Formula  Space group  Theory  Calculated E_g [eV]  experiment
lithium yttrium fluoride (LiYF₄)  No. 88  hybrid DFT (HSE06)  10.3  band gap = 10.3 eV (scheelite, single crystal)